Computed values

compound  system  method  remark  log10 of the reaction probability per collision from the gas (300 °C, if the layer doesn't block it)
dissociation of Zn(C2H5)2* into Zn(C2H5)* and C2H5* on the Ir(111) surface precovered with C2H5 at 4.8 nm⁻²  cell cross-section 1.03 nm^2  harmonic transition-state theory on RPBE//rev-vdW-DF2  may be too fast, as any rise to the separated fragments isn't counted  -18.4
reaction Ru(CH2CHCH2)2(cod)* → Ru(CH2CHCH2)(CH2CCH2)(cod)* + H* on Ru(0001) precovered with 7.5 O per nm²  1.59 nm² cell, cod: 1,5-cyclooctadiene  harmonic transition-state theory on optB88-vdW//rev-vdW-DF2  the same calculation in rev-vdW-DF2 missed its lab check on clean surfaces' barriers; any barrier to entering the layer is left out; may be too fast, as any rise to the separated fragments isn't counted  -0.1
HCOOH(ads) → HCOO(ads) + H(ads) on acetylacetonate-covered Mo(321) (1.8 ligands/nm²)  1.67 nm² cell, acac: acetylacetonate  harmonic transition-state theory on r2SCAN+rVV10//rev-vdW-DF2  the same calculation in rev-vdW-DF2 missed its lab check on clean surfaces' barriers; the layer has a lower arrangement that the search missed; any barrier to entering the layer is left out  0.0
reaction of 1,3-cyclohexadiene (chd*) to cyclo[CH2CHCHCHCHCH]* + H* on PF3-covered Rh(111) with 3.0 PF3 per nm²  1.01 nm² cell, chd: 1,3-cyclohexadiene  harmonic transition-state theory on r2SCAN+rVV10//rev-vdW-DF2  the same calculation in rev-vdW-DF2 missed its lab check on clean surfaces' barriers; any barrier to entering the layer is left out; the saddle is mainly another motion than the bond's breaking; the slab's lower magnetic state isn't used; may be too fast, as any rise to the separated fragments isn't counted  0.0